LaRuPb (P4/nmm) by GGA-PBEsol → volume per atom 25.2 Å³ per atom
γ-TiAl (P4/mmm) by LDA (remark: without LO-TO splitting) → highest optical phonon frequency at Γ 319 cm⁻¹
Ag2In2S3Te (C2) by r²SCAN → Hill shear modulus 14.67 GPa, Young's modulus E in the Hill approximation 40.26 GPa, polycrystalline Poisson's ratio ν (Hill average) 0.372, longitudinal sound velocity vl (polycrystalline) 3.719 km/s, transverse sound velocity vt of the polycrystalline aggregate 1.678 km/s
SrCaFeN2 (C2/m), -1.5% uniaxial strain along [100] by r²SCAN → me* 1.10 mₑ
Cu3IrCd8 (Pm-3m) by GGA-PBEsol → N(E) within ~0.4 eV of EF 0.396 states/eV per atom
V2WSi6 (C222), -2% [001] uniaxial strain by GGA-PBEsol → volume per atom 12.6 Å³ per atom
Ni7Mg (Fm-3m), +1% (001) biaxial strain by r²SCAN (remark: doubtful) → magnetic moment per atom 0.52 μ_B/atom
B7N3As2Sb2 (R3m) by WC (remark: doubtful: it includes the strain energy of another functional's geometry) → formation energy per atom 0.32 eV/atom
La3Ag3Sb4 (I-43d) by r²SCAN → me* 0.30 mₑ
C10H10FeN4O10 (P-1) by B3LYP → magnetic moment per atom 0.11 μ_B/atom
Ba5Cr2V3O14 (P1) by PBE+U → volume per atom 14.9 Å³ per atom
Ti4PdCu (Cmmm) by GGA-PBEsol → computed energy band gap 0.00 eV
Mg2Zr2Pt3 (R-3m) by PET-OMat-S (machine-learned potential) → formation energy per atom -0.88 eV/atom
TiMnO4 (P21/c) by TPSS → maximum atom-resolved spin moment 2.569 μ_B
Na2HgSnSSe3 (Cm) by PET-OMAD-S (machine-learned potential) → bulk elastic modulus 26 GPa
Mn2Ni4PtPd (Pmmm), +2.25% (001) biaxial strain by r²SCAN → longest Pd–X distance (X = first-shell neighbor) 2.664 Å, (001) out-of-plane strain -2.530 %